Computed values

inverse spinel dizinc stannate in #91, point defect Pd_Zn, 4a site, CN = 6 (O), d_avg = 2.13 Å by DD-RSH-CAM → nearest-neighbour distance dNN of Pd (neighbour: O), charge +2 1.97 Å, displacement of Pd from the lattice site in charge state +2 0.12 Å, nearest-neighbour distance dNN of Pd (neighbour: O), charge +1 2.01 Å, displacement of Pd from the lattice site in charge state +1 0.11 Å, nearest-neighbour distance dNN of Pd (neighbour: O), charge 0 2.04 Å, displacement of Pd from the lattice site in charge state 0 0.11 Å
anatase (titanium(IV) oxide), point defect Pd_Ti by hybrid DFT (HSE06) (remark: this charge state isn't settled) → nearest-neighbour distance dNN of Pd (neighbour: O), charge +1 1.92 Å, displacement of Pd from the lattice site in charge state +1 0.06 Å, nearest-neighbour distance dNN of Pd (neighbour: O), charge 0 1.97 Å, displacement of Pd from the lattice site in charge state 0 0.00 Å, nearest-neighbour distance dNN of Pd (neighbour: O), charge -1 1.98 Å, displacement of Pd from the lattice site in charge state -1 0.00 Å
rhombohedral BaTiO3 in R3m, interstitial Pd by hybrid DFT (HSE06) → nearest-neighbour distance dNN of Pd (neighbour: O), charge +4 1.91 Å, nearest-neighbour distance dNN of Pd (neighbour: O), charge +3 1.90 Å, nearest-neighbour distance dNN of Pd (neighbour: O), charge +2 2.00 Å, nearest-neighbour distance dNN of Pd (neighbour: O), charge 0 1.98 Å